Simulation summary

Task: estimate the PBE result for Cs2CuNbSe4(100) surface in #70 (7.2 Å slab) (remark: doubtful: it includes the strain energy of another functional's geometry).
Answer: surface energy 0.8 J/m2

Q: What does PBEsol give for O3Sc2(11-20) surface in #148 (5.4 Å slab)?
A: The surface energy is 1.3 J/m2.

Task: estimate the EAM (force field) result for CuTi(11-20) surface in #187 (6.6 Å slab).
Answer: surface energy 1.7 J/m2

Task: estimate the PBEsol result for ordered Ge0.5Si0.5O2(010) surface in #14 (8.6 Å slab).
Answer: surface energy 1.2 J/m2

Q: What does PBE give for CoSiV(110) surface in #216 (5.7 Å slab)?
A: The surface energy is 2.7 J/m2.

Q: What does PET-OMat-S (machine-learned potential) give for IrSi2Ti(100) surface in #31 (3.9 Å slab)?
A: The surface energy is 1.4 J/m2.

Q: What does PET-OMat-S (machine-learned potential) give for zincblende AlAs(110) surface (6.1 Å slab)?
A: The surface energy is 0.7 J/m2.

Task: estimate the PBE result for Mo2W(001) surface in #69 (13.3 Å slab) (remark: doubtful: it includes the strain energy of another functional's geometry).
Answer: surface energy 2.8 J/m2

Task: estimate the PET-OMat-S (machine-learned potential) result for the (100) surface of Cd4ZnTe5 in Imm2 (4.6 Å film).
Answer: surface energy 0.2 J/m2

Task: estimate the TPSS result for ordered In0.5Ga0.5Sb(11-20) surface in #156 (9.1 Å slab) (remark: doubtful: it includes the strain energy of another functional's geometry).
Answer: surface energy 0.3 J/m2

Task: estimate the PBE+D3 result for the (110) surface of Cs2AgGaF6 in Fm-3m (9.5 Å film) (remark: doubtful: it includes the strain energy of another functional's geometry).
Answer: surface energy 0.4 J/m2

Task: estimate the BLYP result for Al2GaN3(010) surface in #44 (14.1 Å slab) (remark: doubtful: it includes the strain energy of another functional's geometry).
Answer: surface energy 2.1 J/m2

Q: What does optB88-vdW give for AlAs2Ga2Sb(100) surface in #119 (6.2 Å slab) (remark: doubtful: it includes the strain energy of another functional's geometry)?
A: The surface energy is 0.7 J/m2.

Q: What does rigid-ion Morse (force field) give for anatase-type O2Zr(110) surface (8.5 Å slab)?
A: The surface energy is 2.7 J/m2.
As measured, O2Zr (monoclinic, P21/c) has a mean surface energy of 2.9 J/m² (surface enthalpy, hydrated surface, averaged over facets, calorimetry on nanoparticles).

Task: estimate the PBE result for zincblende InSb(110) surface in #216 (13.7 Å slab) (remark: doubtful: it includes the strain energy of another functional's geometry).
Answer: surface energy 0.3 J/m2

Task: estimate the PBEsol result for the (11-20) surface of PtAu in P-6m2 (7.0 Å film).
Answer: surface energy 1.7 J/m2

Q: What does LDA give for the (100) surface of RuCoSi2 in P21 (4.6 Å film) (remark: doubtful: it includes the strain energy of another functional's geometry)?
A: The surface energy is 3.0 J/m2.

Task: estimate the PET-OMat-S (machine-learned potential) result for the (110) surface of FeNiB in Fmmm (7.1 Å film).
Answer: surface energy 2.3 J/m2

Q: What does PET-MAD-S 1.6 (machine-learned potential) give for the (100) surface of NbAs2 in C2/m (16.4 Å film)?
A: The surface energy is 1.5 J/m2.

Task: estimate the PBE result for AsClFe(010) surface in #31 (22.9 Å slab) (remark: doubtful: it includes the strain energy of another functional's geometry).
Answer: surface energy 1.5 J/m2

Task: estimate the WC result for Mo2Nb(10-10) surface in #164 (15.5 Å slab) (remark: doubtful: it includes the strain energy of another functional's geometry).
Answer: surface energy 3.2 J/m2

Task: estimate the PBEsol result for GeN4Si2(010) surface in #11 (5.9 Å slab).
Answer: surface energy 2.5 J/m2

Q: What does PBE+D4 give for the (101) surface of stishovite (O2Si) (9.0 Å slab) (remark: doubtful: it includes the strain energy of another functional's geometry)?
A: The surface energy is 2.4 J/m2.
In the lab, O2Si (amorphous) shows a mean surface energy of 0.259 J/m² (296 K, surface in air, HF solution calorimetry).

Q: What does PET-MAD-S 1.6 (machine-learned potential) give for the (001) surface of huanzalaite (MgO4W) (9.9 Å slab)?
A: The surface energy is 1.2 J/m2.